Computed values

LDA gives the CoIrRu<sub>2</sub> (100) surface (I4/mmm) (7.4 Å thick) a calculated bandgap energy of 0.00 eV. GGA-PBE gives the ZnCdMgO<sub>3</sub> (11-20) surface (P3m1) (5.0 Å thick) an average nearest-neighbor distance of 1.954 Å, a vertical distance between the film's topmost and bottommost nuclei of 3.735 Å and a minimum distance between any two atoms of 1.877 Å. PBEsol0 gives SnSi5C6 (R3) a calculated max. energy gap near E<sub>F</sub> of 3.936 eV and a calculated HOMO-LUMO energy gap ΔE<sub>HL</sub> of 3.936 eV. LDA gives the neutral N vacancy (V<sub>N</sub>) in SnZnTi<sub>4</sub>N<sub>2</sub> (P-6m2) (supercell size: 32 atoms) an average outward breathing displacement of the defect's nearest neighbours of 0.037 Å and a largest displacement of a host atom of 0.049 Å. PET-MAD-S 1.6+D3(BJ) (machine-learned potential) predicts that ordered Sc<sub>0.5</sub>Al<sub>0.5</sub>N (P4/mmm) has a formation energy of -1.75 eV atom⁻¹. PET-OMat-S+D3(BJ) (machine-learned potential) gives a sheet of InSbSeTe2 (R3m) (1 layer) a formation energy of -0.15 eV atom⁻¹. GGA-PBE predicts that a sheet of Bi2TeSSe has a formation energy of -0.28 eV atom⁻¹. r2SCAN+D3(BJ) predicts that the (11-20) surface of Zn2STe (P3m1) (6.1 Å film) has an electron affinity (EA) of 3.36 eV. optB88-vdW predicts that PtHfS<sub>2</sub>Se<sub>2</sub> (Pm) has a directional harmonic mean hole mass ⟨1/m<sub>h</sub>*⟩⁻¹ of 0.839 m_0, a Voigt–Reuss–Hill shear modulus of 22.15 GPa, an aggregate Young's modulus Y (VRH) of 56.06 GPa and a Voigt-Reuss-Hill Poisson ratio ν<sub>VRH</sub> of 0.266. r2SCAN+rVV10 gives a nanosheet of FePTe<sub>3</sub> (R-3) (2 layers thick) (remark: doubtful) a vacuum work function of 4.72 eV. GGA-PBE predicts that ordered NiGe<sub>0.5</sub>Si<sub>0.5</sub> (Pmc2<sub>1</sub>) (remark: doubtful: it includes the strain energy of another functional's geometry) has a formation energy of -0.34 eV atom⁻¹. GGA-PBE predicts that ordered BiSbSe<sub>1.5</sub>Te<sub>1.5</sub> (Cm) has a calculated bandgap energy of 0.43 eV.